H-saturated Si(100)-2×1 (two H per dimer, one on each Si), band of the Mo-Cl stretch of Cl bonded to Mo (mixed with the motion of the slab's own bonds; one mode per cell) at the reacting site after the step Si-H* + MoCl5 → Si-MoCl4* + HCl, simulation cell of 1.2 nm²
functional: r2SCAN+rVV10
remark: the product may have lower forms; less sure, as it couples to atoms that were held
contrib. of named motion to band: 50 %